GaIn3N6Sc2 (Cm), nitrogen-site arsenic (site 6 of 6), 1/24 substitution; MACE-MPA-0 (machine-learned potential); substitution energy 2.88 eV
BaCa3Ir (R-3m), barium-site cesium, 1/7 substitution; HSE (remark: doubtful: it includes the strain energy of another functional's geometry); substitution energy 0.62 eV
BiGaIn6 (P4/mmm), indium-site lead (next to 4 Ga and 8 In), 1/24 substitution; GGA-PBEsol (remark: doubtful); substitution energy 0.20 eV
Ag3Al4Sr2Zn (C222), silver-site indium (4-fold site), 1/9 substitution; r²SCAN; substitution energy -0.27 eV
Br5ClRb2Zr (I4mm), chlorine-site selenium, 1/4 substitution; GGA-PBEsol (remark: doubtful: the cell's symmetry or starting geometry may have kept it from a lower structure); substitution energy 3.02 eV
FrI4Tl3 (Cmmm), thallium-site cadmium (site 1 of 2), 1/12 substitution; HSE; substitution energy 1.39 eV
MgLa2Sn8 (Cmmm), Sb substituting for Sn (site 2 of 3), 1 in 24; LDA (remark: doubtful: it includes the strain energy of another functional's geometry); substitution energy -0.18 eV
Heusler Ga2IrLi, gallium-site silicon, 1/16 substitution; PET-OMAD-S (machine-learned potential); substitution energy -0.20 eV
zinc-blende SiGe (F-43m), Ni substituting for Si, 1 in 27; GGA-PBEsol (remark: doubtful); substitution energy 0.74 eV
beta-MoB2 (R-3m), Ga substituting for Mo, 1 in 8; GGA-PBEsol; substitution energy 3.34 eV
Pt2Se10Sn2Ti (P3m1), platinum-site niobium (site 1 of 2), 1/6 substitution; MACE-MPA-0 (machine-learned potential) (remark: doubtful: it includes the strain energy of another functional's geometry); substitution energy -0.74 eV
In3N2P (P1), nitrogen-site sulfur (site 2 of 4), 1/16 substitution; r²SCAN+SOC (remark: doubtful); substitution energy -1.17 eV
Sc2Ga2AlN5 (R3m), Zr substituting for Sc (site 2 of 2), 1 in 8; GGA-PBEsol; substitution energy 1.07 eV
chalcopyrite As2CdGe (I-42d), germanium-site platinum, 1/8 substitution; LAK (remark: doubtful: it includes the strain energy of another functional's geometry); substitution energy 0.68 eV
GaIn7Te8 (C2), indium-site cadmium (site 5 of 5), 1/14 substitution; HSE; substitution energy 0.28 eV
Ba2InTe4 (P21/m), La substituting for Ba (11-fold site), 1 in 8; r²SCAN+SOC (remark: doubtful: it includes the strain energy of another functional's geometry); substitution energy 0.27 eV